Calculated properties

We ran PET-OMat-S (machine-learned potential) on Ta5Mo3 in R32 and found that its lowest optical phonon frequency at Γ (imaginary shown as negative) is 82.67 cm⁻¹.
We ran DFT (PBE) on Ga$_2$AsSb in Pmm2, No. 25 (+2% biaxial strain in the (001) plane) and found that its longest Sb bond length in the first coordination shell is 2.719 angstrom and its strain perpendicular to the (001) plane is -1.806 %.